Calculated properties

HSE06+rVV10 on r2SCAN+rVV10 geometries run on one rhenium atom on an unsupported 1T-phase HfS2 monolayer with one sulfur vacancy on the upper side (remark: the same calculation in r2SCAN+rVV10 missed its lab check) finished: binding energy (at its deepest site, against the free atom, positive if bound) = 4.76 eV, energy relative to the free atom (at the transition state for passing through) = -2.55 eV, energy relative to an adatom on the pristine sheet (at its deepest site) = -1.20 eV, energy relative to an adatom on the pristine sheet (at the transition state for passing through) = 1.00 eV
r2SCAN meta-GGA run on am-In2O3, O atom (bonded to 4 In; 2.75 Å from the defect) at interstitial H (charge -1; as H on metal; nearest metals In at 1.9 Å, In at 2.1 Å, In at 2.9 Å, In at 3.3 Å and In at 3.4 Å) (remark: not checked against measurements; a learned potential made the glass; usually not the lowest form at this charge; without the cell's charged background, about 0.2 eV higher per unit of positive charge; with the core hole its sign may differ) finished: initial-state O 1s binding-energy shift (relative to its element's mean in the defect-free film) = 0.70 eV, initial-state O 1s binding-energy shift (relative to the same atom without the defect) = 0.15 eV
r2SCAN meta-GGA run on amorphous oxide of Ga and Zn in the atomic ratio 2:1, O atom (bonded to 3 Ga; 2.78 Å from the defect) at an O vacancy with one H 2.8 Å away (charge -1; as H on metal; the missing O was bonded to 2 Ga and 1 Zn; the metals nearest to the vacant site are Ga at 1.5 Å, Ga at 1.5 Å, Zn at 2.6 Å, Ga at 3.5 Å and Zn at 3.5 Å) (remark: such values missed their lab check; a learned potential made the glass; metals trap two of the electrons; the sign means little, as η is near 1) finished: quadrupole coupling C_Q of ¹⁷O = 4.97 MHz, field-gradient asymmetry η = 0.99
r2SCAN-D4//ωB97X-D3(BJ) run on the product complex of the gas-phase abstraction Si(CH3)3(N(CH3)2) + F → Si(CH2)(CH3)2(N(CH3)2) + HF, doublet (remark: not checked against measurements) finished: enthalpy at 298 K relative to the separated reactants = -208.3 kJ/mol
CCSD(T)//ωB97X-D3(BJ) run on gas-phase dissociative ionization e⁻ + VCpF → VF + Cp⁺ + 2 e⁻ (remark: not checked against measurements) finished: thermochemical threshold energy at 0 K = 13.25 eV
PBEsol ΔSCF on r2SCAN+rVV10 geometries run on (0001)-oriented α-Al2O3 with its surface hydroxylated to 15.3 bridging OH per nm², C atom (in a molecule with no bond to the surface; bonded to 2 H and 2 C; one of 2 alike) of intact adsorbed trimethyl(pyrrolidino)silane, at a coverage of 0.73/nm² (remark: not checked against measurements) finished: core-level C 1s binding-energy shift (relative to C bonded to 2 H and 2 C in gaseous SiMe3(NC4H8)) = -0.95 eV
r2SCAN-D4/SMD//B3LYP-D4 run on zirconium silicate model compound SiF3-OZr(OH)3 undergoing Si–O cleavage by HF combined with H3O⁺ in aqueous medium, 3 additional explicit water molecules, 1 M preassociated etchant, associative pathway (remark: this method missed its lab check; the metal has fewer neighbors than in many solids, so may react far more easily than its film; the metal may hold too few waters; forms with a further bridge, which can be much lower, were left out) finished: Gibbs energy barrier at 25 °C (largest rise from the reactants or any minimum reached first) = 40.7 kJ/mol, log10 of the Eyring rate per bond in s⁻¹ (25 °C, 1 mol/L of preassociated etchant) = 5.7
HSE06 on r2SCAN geometries run on amorphous In-Zn oxide (In:Zn = 1:3), O atom (bonded to 2 In and 2 Zn; 3.42 Å from the defect) at an O vacancy (charge +2; the missing O was bonded to 1 In and 3 Zn; nearest metals Zn at 2.1 Å, Zn at 2.1 Å, In at 2.5 Å, Zn at 2.8 Å and In at 3.3 Å) (remark: such values missed their lab check; a learned potential made the glass) finished: quadrupole coupling C_Q of ¹⁷O = 2.91 MHz
ωB97M-V/SMD//B3LYP-D4 run on wet-etch step in which OH⁻, with N(CH3)4⁺ present, breaks the Si-Si bond of SiHF-Si on an edge of a ten-atom silicon cluster terminated by H (cluster model of the (100) Si face), in aqueous solution, 3 additional explicit water molecules, 1 M preassociated etchant, associative pathway (remark: this method missed its lab check) finished: Gibbs energy of the reactant complex relative to the separated reactants (25 °C) = 21.0 kJ/mol, Gibbs energy of the first intermediate relative to the separated reactants (adduct, 25 °C) = -33.7 kJ/mol, Gibbs energy of the second intermediate relative to the separated reactants (with the bond broken and a new group on the center, 25 °C) = -36.4 kJ/mol, Gibbs energy of the third transition state relative to the separated reactants (H transfer, 25 °C) = -27.9 kJ/mol, Gibbs energy of the product complex relative to the separated reactants (25 °C) = -111.3 kJ/mol
RPBE on rescaled r2SCAN geometries run on HfSi2 (space group Cmcm), free-standing [100] NW (diameter 1.48 nm), 39-atom Hf13Si26 repeat unit, axial transport at 300 K (remark: not checked against measurements; partly reconstructed from the ideal cut) finished: ballistic conductance = 3.88 G₀, ballistic conductance per cross-sectional area = 0.171 ×10¹⁵ S/m², ratio to the bulk's ballistic conductance per area = 0.450, ratio to the bulk's conductivity (at the same constant relaxation time) = 0.199
DD-r2SCAN run on GaP, Ta_{Ga} center, spin magnetic moments of 1 and 2 μB in charge states +1 and 0, respectively (remark: such values missed their lab check) finished: relaxation energy (charge +1, from the geometry of charge 0) = 0.11 eV, Huang Rhys factor (charge +1, from the geometry of charge 0) = 4.1, effective phonon energy (charge +1, along the +1/0 configuration coordinate) = 24 meV, relaxation energy (charge 0, from the geometry of charge +1) = 0.11 eV, Huang Rhys factor (charge 0, from the geometry of charge +1) = 4.1, effective phonon energy (charge 0, along the +1/0 configuration coordinate) = 24 meV
r2SCAN meta-GGA run on zinc-blende Si0.5Ge0.5 (space group F-43m), (V_{Si}–P_{Si}) defect complex, chemically ordered alloy, total spin moment of 1 μ_B in the -2 charge state and 0 μ_B in the -3 charge state (remark: the same atoms are lower as another defect; one charge would lose its carrier to a band; from an extrapolated curve; such barriers missed their lab check, and real ones can be far lower) finished: classical capture barrier from the configuration-coordinate curves (electron capture at charge -2) = 0.10 eV